DFT-LDA run on Hg2Mg2SeTe3 in No. 6 (remark: doubtful: it includes the strain energy of another functional's geometry) finished: ΔHf = -0.55 eV atom⁻¹
DFT-LDA run on Al4InP2Sb3 in No. 44 (remark: doubtful: it includes the strain energy of another functional's geometry) finished: ΔHf = -0.24 eV atom⁻¹
PET-OMAD-S (machine-learned potential) run on AuPdTi in No. 107 finished: ΔHf = -0.63 eV atom⁻¹
HSE06 hybrid DFT run on Mg4SSeTe3Zn in No. 1 finished: ΔHf = -1.08 eV atom⁻¹
DFT (PBEsol) run on Al5Sb3Se3 in No. 25 finished: ΔHf = -0.38 eV atom⁻¹
PET-OMat-S (machine-learned potential) run on ordered LaAs0.5Sb0.5 in No. 123 finished: ΔHf = -1.37 eV atom⁻¹
PBEsol+D3(BJ) run on ClCs3F2 in No. 164 (remark: doubtful: it includes the strain energy of another functional's geometry) finished: ΔHf = -2.71 eV atom⁻¹
DFT (PBEsol) run on In2PdSr2 in No. 12 finished: ΔHf = -0.55 eV atom⁻¹
MS-PBEl run on I2Na4O in No. 139 (remark: doubtful: it includes the strain energy of another functional's geometry) finished: ΔHf = -1.31 eV atom⁻¹
HSE06 hybrid DFT run on KPZn in No. 187 finished: ΔHf = -0.52 eV atom⁻¹
r2SCAN meta-GGA run on AlCuMg2 in No. 194 finished: ΔHf = -0.09 eV atom⁻¹
MACE-MPA-0 (machine-learned potential) run on NbNi2Al5 in I4/mmm finished: ΔHf = -0.52 eV atom⁻¹
DFT (PBEsol) run on PbSi4O9 in P-6c2 finished: ΔHf = -2.63 eV atom⁻¹
HSE06 hybrid DFT run on CuIr2Ta in No. 139 (remark: doubtful: it includes the strain energy of another functional's geometry) finished: ΔHf = -0.56 eV atom⁻¹
r2SCAN meta-GGA run on MgS8V4 in No. 216 finished: ΔHf = -1.23 eV atom⁻¹
r2SCAN meta-GGA run on Sr2Ag2NiO2Se2 in I4/mmm finished: ΔHf = -1.49 eV atom⁻¹